Computed values

SrCrThN4 (P21/m) / r2SCAN shifted to the HSE06 gap / index of refraction at 589 nm almost perpendicular to the ab-plane: 2.57 / refractive index along the b axis at 589 nm: 2.67 / RI at 589 nm (vibration direction 4° from a): 2.88
BaAgAl (C2/m) / DFT-r2SCAN / spectral extent of optical hyperbolicity: 0.00 eV / mean imaginary part of the interband dielectric function from 800 to 2500 nm: 26
K2MgZrMo4O16 (C2/m) / DFT-r2SCAN / energy separation between the two highest valence bands: 0.11 eV
Na2CmF6 (P-3) / DFT-r2SCAN / average Bader volume per Na atom: 8.2 Å³ / average Bader volume of Cm: 13.9 Å³ / average Bader volume per F atom: 13.5 Å³
EuAlF6 (Fm-3m) / DFT-r2SCAN / mean atomic volume: 16.4 Å3/atom
PdCrO4 (Cmmm) / DFT-r2SCAN / shear elastic modulus: 97.9 GPa / tensile modulus: 260 GPa / ν: 0.33 / volumetric mass density: 6.18 g/cm3 / incompressibility K: 247 GPa / A^U: 3.8
LiHgAsCl6 (C2) / r2SCAN+rVV10 / effective mass of electrons: 0.62 m0
SrIr2SiAs (I4mm), iridium-193 Mössbauer spectra / DFT-r2SCAN / chemical isomer shift of Ir relative to iridium metal: -0.66 mm/s
Ta3Mo2B6 (Cmmm) / DFT-r2SCAN / color coordinate L*: 79 / colour parameter a*: 0.00 / CIELAB b* (+ yellow, − blue): 8 / CIELAB chroma: 8
Sr2Pd3Ag (R-3m) / DFT-r2SCAN / occupation n_4d per Pd atom: 9.6 / Pd 4d-band center vs. E_F (occupied states): -2.59 eV / occupation n_4d per Ag atom: 9.8 / Ag 4d-band center vs. E_F (occupied states): -5.07 eV
Sr5As2OS (P4/mmm) / r2SCAN+rVV10 / shear elastic modulus: 34.3 GPa / tensile modulus: 84.1 GPa / ν: 0.22 / volumetric mass density: 4.21 g/cm3 / incompressibility K: 50.8 GPa / A^U: 0.21
Rb2CeYS4 (P2/m) / r2SCAN+rVV10 / mean atomic volume: 28.3 Å3/atom
KAg2PSeS3 (Cm) / r2SCAN+SOC / energy separation of the spin-split valence bands: 0.00 meV / k-linear spin-splitting coefficient of the valence band: 0.12 eV Å / spin splitting Δ_CB: 0.00 meV / spin-splitting coefficient α_CB: 0.07 eV Å
BaGeF4 (P4/nmm) / r2SCAN+rVV10 / volumetric mass density: 5.14 g/cm3
Li2Sn3Br8 (C2/m) / r2SCAN+SOC / energy separation of the spin-split valence bands: 0.00 meV / k-linear spin-splitting coefficient of the valence band: 0.00 eV Å / spin splitting Δ_CB: 0.00 meV / spin-splitting coefficient α_CB: 0.00 eV Å
YPdAgAu (F-43m) / DFT-r2SCAN / N(E_F): 0.37 per eV per atom
Y6C3Te (P21/m) / DFT-r2SCAN / shear elastic modulus: 42.2 GPa / tensile modulus: 107 GPa / ν: 0.26 / volumetric mass density: 5.23 g/cm3 / incompressibility K: 75.0 GPa / A^U: 0.15
Ni2CoGe (I4/mmm) / DFT-r2SCAN / Re ε_r at 633 nm wavelength: -9.6 / dielectric loss factor ε″ at 633 nm wavelength: 26
Cu2ZnSi (R3m) / DFT-r2SCAN / minimum Cu–Si interatomic distance: 2.47 Å / minimum Cu–Zn interatomic distance: 2.59 Å
CrPd6Au3 (P21/m) / DFT-r2SCAN / N(E_F): 0.88 per eV per atom
Au3Zn7 (C2/m) / DFT-r2SCAN / elastic modulus c46: 7.9 GPa
MnZn (P4/nmm) / DFT-r2SCAN / Zn quadrupolar coupling constant C_Q (absolute value): 0.175 MHz / highest Zn NQR frequency: 0.052 MHz
TbHoZn2As2O2 (P4mm) / r2SCAN shifted to the HSE06 gap (remark: 4f levels left out) / calculated excess of the optical onset over the energy gap: 0.69 eV / direct absorption onset at α = 10 μm⁻¹: 2.95 eV / direct-transition absorption coefficient α(589 nm): 0.11 per μm / theoretical maximum power conversion efficiency of a 0.5 μm thick solar cell from direct absorption: 10.1 %
Rb3CrBr6 (R-3c) / DFT-HSE06 / calculated bandgap: 3.15 eV
CsGeAt3 (R3m) / r2SCAN+rVV10 / energy separation between the two highest valence bands: 0.85 eV
Ta2MnAl3 (P63/mmc) / DFT-r2SCAN / closest Al–Al contact distance: 2.52 Å / minimum Mn–Al interatomic distance: 2.52 Å / minimum Ta–Al interatomic distance: 2.92 Å
La3Si4 (Cmcm) / DFT-r2SCAN / σ_abs/V for a small spherical nanoparticle in water at λ = 400–700 nm: 14 μm²/μm³ / σ_abs/V for a small spherical nanoparticle in water at λ = 700–1350 nm: 3.7 μm²/μm³
Pd8CuAl2 (C2/m) / DFT-r2SCAN / interband part of Im ε(ω) at a photon energy of 0.5 eV: 52 / interband part of Im ε(ω) at a photon energy of 0.75 eV: 47 / interband part of Im ε(ω) at a photon energy of 1 eV: 43 / interband part of Im ε(ω) at a photon energy of 1.25 eV: 32 / interband part of Im ε(ω) at a photon energy of 1.5 eV: 25 / interband part of Im ε(ω) at a photon energy of 2 eV: 17
Sr2Pb(OH)8 (P21/c) / r2SCAN shifted to the HSE06 gap / refractive index along the b axis at 589 nm: 1.73 / RI at 589 nm (vibration direction 10° from a): 1.74 / 589 nm refractive index for polarization 33° off the c-axis: 1.75
Ba2CuO2Cl (R-3m) / DFT-r2SCAN / occupation n_3p per Cl atom: 5.7 / normalized first moment of the occupied Cl 3p projected density of states about the VBM: -3.87 eV
BaCu3Zn (P21/m) / DFT-r2SCAN / plasma energy: 3.68 eV / RMS Fermi velocity: 4.69 ×10⁵ m/s / resistivity–mean free path product (ρλ): 18.8 ×10⁻¹⁶ Ω m² / smallest principal plasma frequency: 2.22 eV / highest plasma frequency ω_p in any direction: 4.59 eV / resistivity–mean free path product along the best axis: 12.3 ×10⁻¹⁶ Ω m²
W2Mn3Co (R-3m) / DFT-r2SCAN / color coordinate L*: 81 / colour parameter a*: 0.00 / CIELAB b* (+ yellow, − blue): 1 / CIELAB chroma: 1